Computed values

double perovskite Ba₂MgMoO₆ by LAK => mean electron effective mass 1.16 m_e
BeCd₂SSe₂ [#8] by SCAN => mean electron effective mass 0.16 m_e
C22H10Cl4N2 [P-1], at 4 GPa by r2SCAN+rVV10 => mean electron effective mass 1.17 m_e
La3CuZrS7 [P63], -1.2% biaxial strain in the (10-10) plane by HSE06 hybrid DFT => mean electron effective mass 0.69 m_e
palmierite-type Ba₃Nb₂O₈ [#166], -1% (0001) biaxial strain by revTPSS => mean electron effective mass 0.43 m_e
C20H10N2 [P-1], at 4.5 GPa by TASK => mean electron effective mass 2.07 m_e
Au₂WS₄ (gold tungsten sulfide) [#121] by rev-vdW-DF2 => mean electron effective mass 0.46 m_e
Cs₂BaTe₂ (cesium barium telluride) [#72], in the Cs₂PbTe₂ lattice by DFT (PBEsol) => mean electron effective mass 1.35 m_e